DFT results

compound; space group; method; DOS(EF) [per eV per atom]
Ca2Co3As4; P-4m2; r²SCAN; 0.49